[TM] tetragonal YMn4Al8 (I4/mmm, no. 139): density of states within about 0.4 eV of the Fermi energy = 0.641 states/eV per atom
[HSE] monoclinic LaY3Ni8 (Cm, no. 8), Va_Ni^{0} (site 1 of 4), cell size N_atoms = 36: density of states within about 0.4 eV of the Fermi energy = 0.411 states/eV per atom
[r²SCAN] tetragonal Sc2TaRh9 (P4/mmm, no. 123), Va_Rh^{0} (site 4 of 4), cell size N_atoms = 48: density of states within about 0.4 eV of the Fermi energy = 0.862 states/eV per atom
[r²SCAN] trigonal Mn4FeGe3 (P-31m, no. 162), Va_Fe^{0}, cell size N_atoms = 32: density of states within about 0.4 eV of the Fermi energy = 0.423 states/eV per atom, spin polarization around the Fermi energy = -18.77 %, total spin magnetic moment of the cell = 58.81 μB, largest local magnetic moment (spin contribution) = 3.561 μB
[MVS] hexagonal YMnC2 (P63/mmc, no. 194): density of states within about 0.4 eV of the Fermi energy = 0.319 states/eV per atom, spin polarization around the Fermi energy = 2.01 %, largest local magnetic moment (spin contribution) = 3.283 μB
[LDA] orthorhombic MoPt2Si3 (Pmc21, no. 26): density of states within about 0.4 eV of the Fermi energy = 0.217 states/eV per atom
[HSE] orthorhombic Ti4NiAgAl6 (Imm2, no. 44): density of states within about 0.4 eV of the Fermi energy = 0.467 states/eV per atom
[BLYP] tetragonal Sc2TiZnN (P4/mmm, no. 123), N_i^{0}, cell size N_atoms = 30: density of states within about 0.4 eV of the Fermi energy = 0.561 states/eV per atom
[SCAN+rVV10] tetragonal ordered Sr0.75Ca0.25Ag (P4/mmm, no. 123), Va_Sr^{0} (site 1 of 3), cell size N_atoms = 32: density of states within about 0.4 eV of the Fermi energy = 0.670 states/eV per atom
[HSE] tetragonal ordered MoGe0.75Si1.25 (P4mm, no. 99), Mo_Ge^{0} (site 3 of 3), cell size N_atoms = 48: density of states within about 0.4 eV of the Fermi energy = 0.175 states/eV per atom
[GGA-PBEsol] ScCo4Au (F-43m): density of states within about 0.4 eV of the Fermi energy = 1.221 states/eV per atom, spin polarization around the Fermi energy = -71.05 %, largest local magnetic moment (spin contribution) = 1.506 μB
[r²SCAN] tetragonal MoNi6Al (P4/mmm, no. 123): density of states within about 0.4 eV of the Fermi energy = 0.775 states/eV per atom
[GGA-PBEsol] orthorhombic AgPt3AlGa (Pmc21, no. 26): density of states within about 0.4 eV of the Fermi energy = 0.320 states/eV per atom, mixing enthalpy with respect to Pmc21 Ag4AlGa and Pmc21 Pt4AlGa = -50.51 meV per atom
[GGA-PBEsol] tetragonal Ta2NbIr (P42/mmc, no. 131), Ta_Ir^{0}, cell size N_atoms = 32: density of states within about 0.4 eV of the Fermi energy = 0.659 states/eV per atom
[GGA-PBEsol] tetragonal Ti5Pt3 (P-4m2, no. 115), Va_Pt^{0} (14-fold site), cell size N_atoms = 32: density of states within about 0.4 eV of the Fermi energy = 0.988 states/eV per atom
[WC] tetragonal CaHfZrIr2 (I-4m2, no. 119): density of states within about 0.4 eV of the Fermi energy = 0.636 states/eV per atom
[AM05] orthorhombic ZrNb2VN4 (Pmm2, no. 25): density of states within about 0.4 eV of the Fermi energy = 0.412 states/eV per atom
[r²SCAN] tetragonal La2Pd4Zn3In (P-4m2, no. 115), La_i^{0}, cell size N_atoms = 30: density of states within about 0.4 eV of the Fermi energy = 0.543 states/eV per atom
[optB86b-vdW] InAlS2 (C2/m), I substituting for S (2-fold site), 1 in 16: density of states within about 0.4 eV of the Fermi energy = 0.061 states/eV per atom
[SOGGA11] NiCu2Sb4 (C2/m) (remark: doubtful: the cells may differ in a second way, such as a distortion that only some of them made, so their differences needn't come from the stated change): density of states within about 0.4 eV of the Fermi energy = 0.458 states/eV per atom
[OFR2] tetragonal ZrNiCuSi2 (I-4m2, no. 119), Nb_Zr, 1 of 5 replaced: density of states within about 0.4 eV of the Fermi energy = 0.295 states/eV per atom
[r²SCAN] orthorhombic VPd2Cu (Fmmm, no. 69), Cr_V, 1 of 8 replaced: density of states within about 0.4 eV of the Fermi energy = 0.664 states/eV per atom, spin polarization around the Fermi energy = -2.62 %, total spin magnetic moment of the cell = 1.003 μB, largest local magnetic moment (spin contribution) = 3.456 μB
[MS-PBEl] orthorhombic La2Pd4GaAs3 (C222, no. 21), In_Pd (site 3 of 3), 1 of 12 replaced: density of states within about 0.4 eV of the Fermi energy = 0.412 states/eV per atom
[r²SCAN] triclinic ScZr4N (P-1, no. 2): density of states within about 0.4 eV of the Fermi energy = 0.888 states/eV per atom